Computed values

r2SCAN-D4//ωB97X-D3(BJ) gives the gas-phase dissociative ionization e⁻ + GaMe2(CH2tBu) → GaMe(CH2tBu)⁺ + CH3 + 2 e⁻ (remark: not checked against measurements) a reaction threshold energy from thermochemistry at 0 K of 8.62 eV.

r2SCAN-D4//ωB97X-D3(BJ) predicts that the ionizing collision of an electron with a free SnCl4(OH2) molecule producing SnCl3(OH2) + Cl⁺ + 2e (remark: not checked against measurements) has a reaction threshold energy from thermochemistry at 0 K of 16.41 eV.

r2SCAN-D4//ωB97X-D3(BJ) predicts that the gas-phase ion-pair formation e⁻ + GeH2Et2 → GeH2Et⁻ + C2H5⁺ + e⁻ (remark: not checked against measurements) has a reaction threshold energy from thermochemistry at 0 K of 9.78 eV.

B2GP-PLYP-D3(BJ)//ωB97X-D3(BJ) predicts that the F-loss channel forming GeF(OH)⁻ in DEA to gaseous GeF2(OH) (remark: not checked against measurements) has a reaction threshold energy from thermochemistry at 0 K of 2.58 eV.

r2SCAN-D4//ωB97X-D3(BJ) gives the ionizing collision of an electron with a free Te(CF3)Cl molecule producing Te(CF3) + Cl⁺ + 2e (remark: not checked against measurements) a reaction threshold energy from thermochemistry at 0 K of 15.61 eV.

ωB97M-V//ωB97X-D3(BJ) predicts that the gas-phase ion-pair formation e⁻ + InH2(OSiMe3) → InH2⁺ + OSiMe3⁻ + e⁻ (remark: not checked against measurements) has a reaction threshold energy from thermochemistry at 0 K of 7.88 eV.

PBE0-D3(BJ)//ωB97X-D3(BJ) gives the gas-phase ion-pair formation e⁻ + Ga(OEt)2 → Ga(OEt)⁺ + OEt⁻ + e⁻ (remark: not checked against measurements) a reaction threshold energy from thermochemistry at 0 K of 8.68 eV.

CCSD(T)//ωB97X-D3(BJ) predicts that the gas-phase dissociative ionization e⁻ + Mo(NCMe) → Mo⁺ + MeCN + 2 e⁻ (NCMe: acetonitrile) (remark: not checked against measurements) has a reaction threshold energy from thermochemistry at 0 K of 7.69 eV.

r2SCAN-D4//ωB97X-D3(BJ) predicts that the reaction GaH2(OH)(g) + e⁻ → GaH2(g) + OH⁺(g) + 2e⁻ (remark: not checked against measurements) has a reaction threshold energy from thermochemistry at 0 K of 17.46 eV.

PBE0-D3(BJ)//ωB97X-D3(BJ) predicts that the reaction SbCl2(NCO)(g) + e⁻ → SbCl2(g) + NCO⁺(g) + 2e⁻ (remark: not checked against measurements) has a reaction threshold energy from thermochemistry at 0 K of 15.04 eV.

PBE0-D3(BJ)//ωB97X-D3(BJ) predicts that dissociative ionization of gas-phase AlHBr2 by electron impact to give AlBr2⁺ + H + 2e⁻ (remark: not checked against measurements) has a reaction threshold energy from thermochemistry at 0 K of 10.93 eV.

ωB97M-V//ωB97X-D3(BJ) gives the gas-phase dissociative ionization e⁻ + SnCl3(SMe) → SnCl3 + SMe⁺ + 2 e⁻ (remark: not checked against measurements) a reaction threshold energy from thermochemistry at 0 K of 11.93 eV.

CCSD(T)//ωB97X-D3(BJ) gives the reaction AlH3(PH3)(g) + e⁻ → AlH3(g) + PH3⁺(g) + 2e⁻ (remark: not checked against measurements) a reaction threshold energy from thermochemistry at 0 K of 10.36 eV.

PBE0-D3(BJ)//ωB97X-D3(BJ) gives the gas-phase ion-pair formation e⁻ + MoO2ClBr → MoOClBr⁺ + O⁻ + e⁻ (remark: not checked against measurements) a reaction threshold energy from thermochemistry at 0 K of 13.55 eV.

ωB97M-V//ωB97X-D3(BJ) predicts that dissociative electron capture by gaseous RuOF to give RuO + F⁻ (remark: not checked against measurements; a ground state's spin is unsure) has a reaction threshold energy from thermochemistry at 0 K of 1.46 eV.

ωB97M-V//ωB97X-D3(BJ) predicts that the gas-phase dissociative electron attachment e⁻ + AlF(NH2) → AlF + NH2⁻ (remark: not checked against measurements) has a reaction threshold energy from thermochemistry at 0 K of 1.48 eV.

ωB97M-V//ωB97X-D3(BJ) predicts that the gas-phase dissociative electron attachment e⁻ + Pd(allyl) → Pd⁻ + allyl (remark: not checked against measurements) has a reaction threshold energy from thermochemistry at 0 K of 1.26 eV.

B2GP-PLYP-D3(BJ)//ωB97X-D3(BJ) predicts that the gas-phase dissociative ionization e⁻ + IrCp → Ir + Cp⁺ + 2 e⁻ (remark: not checked against measurements; includes a large, rough spin-orbit shift) has a reaction threshold energy from thermochemistry at 0 K of 11.27 eV.

B2GP-PLYP-D3(BJ)//ωB97X-D3(BJ) predicts that the gas-phase dissociative ionization e⁻ + Pd(allyl)2 → Pd(allyl) + allyl⁺ + 2 e⁻ (remark: not checked against measurements) has a reaction threshold energy from thermochemistry at 0 K of 11.17 eV.

PBE0-D3(BJ)//ωB97X-D3(BJ) predicts that the gas-phase ion-pair formation e⁻ + GaMe3(OH2) → GaMe2(OH2)⁺ + CH3⁻ + e⁻ (remark: not checked against measurements) has a reaction threshold energy from thermochemistry at 0 K of 8.34 eV.

r2SCAN-D4//ωB97X-D3(BJ) gives the ionizing collision of an electron with a free BiOCl molecule producing BiO + Cl⁺ + 2e (remark: not checked against measurements) a reaction threshold energy from thermochemistry at 0 K of 16.00 eV.

r2SCAN-D4//ωB97X-D3(BJ) predicts that the gas-phase dissociative electron attachment e⁻ + SnH2(PMe3) → SnH2⁻ + PMe3 (remark: not checked against measurements) has a reaction threshold energy from thermochemistry at 0 K of -0.02 eV.

ωB97M-V//ωB97X-D3(BJ) predicts that the gas-phase dipolar dissociation e⁻ + GeH2(GeH3) → GeH2⁻ + GeH3⁺ + e⁻ (remark: not checked against measurements) has a reaction threshold energy from thermochemistry at 0 K of 8.69 eV.

r2SCAN-D4//ωB97X-D3(BJ) gives the electron-induced dipolar dissociation of gaseous SeO2Br2 into O⁻ and SeOBr2⁺ (remark: not checked against measurements) a reaction threshold energy from thermochemistry at 0 K of 11.14 eV.